Simulation summary

According to DFT-PBEsol, In5AlAs2Sb4 [P3m1, trigonal] has a K0 of 47 GPa.

According to DFT-PBEsol, ZrAuAl [F-43m, cubic] has a K0 of 129 GPa.

According to MACE-MPA-0 (machine-learned potential), CsMgCuSe2 [Cmme, orthorhombic] has a K0 of 15 GPa.

At the DFT (LDA) level, SnSi3O8 [Pmmm, orthorhombic] shows a K0 of 280 GPa.

At the MACE-MPA-0 (machine-learned potential) level, KBa2PO [P4/mmm] shows a K0 of 44 GPa.

According to HISS, MgAg2SiSe4 [I-4] has a K0 of 53 GPa.

According to rVV10, In3GaS4 [R3m, rhombohedral] has a K0 of 32 GPa.

According to MACE-MPA-0 (machine-learned potential), ZrPtGe [P-62m, hexagonal] has a K0 of 158 GPa.

At the MACE-MPA-0 (machine-learned potential) level, TaHfInC [P-3m1, trigonal] shows a K0 of 163 GPa.

According to DFT-PBEsol, Ni3Al2Sn [P-3m1, trigonal] has a K0 of 161 GPa.

At the SevenNet-l3i5 (machine-learned potential) level, LaFeAl4Ge2 [R-3m, rhombohedral] shows a K0 of 85 GPa.

At the DFT-PBEsol level, LuSc2S3 [P-3m1] shows a K0 of 110 GPa.

In experiments on AlAsO4 (trigonal, P3121), the bulk modulus is 36 GPa. At the DFT (r2SCAN) level, AlAsO4 [I-4] shows a K0 of 22 GPa.

According to DFT-PBEsol, RuPtCuAl [F-43m, cubic] has a K0 of 225 GPa.

At the PET-OMAD-S (machine-learned potential) level, ZrNbWAl9 [Fmm2, orthorhombic] shows a K0 of 120 GPa.

According to MACE-MPA-0 (machine-learned potential), Ag4CuAl5 [P-6m2, hexagonal] has a K0 of 80 GPa.

At the DFT-PBEsol level, Mg2Hf2As3P [Pm, monoclinic] shows a K0 of 87 GPa.

At the DFT-PBEsol level, PtAlSn [F-43m] shows a K0 of 125 GPa.

At the SevenNet-l3i5 (machine-learned potential) level, Ru8Ga [I4/mmm, tetragonal] shows a K0 of 290 GPa.

At the Stillinger-Weber (force field) level, HgZn2Te3 [P3m1] shows a K0 of 49 GPa.

At the B3LYP+SOC level, CsCuC2 [P4/mmm, tetragonal] shows a K0 of 24 GPa.

As measured, ZrGeO4 (I41/a) has a bulk modulus of 238 GPa. At the rigid-ion Morse (force field) level, ZrGeO4 [I41/amd, tetragonal] shows a K0 of 234 GPa.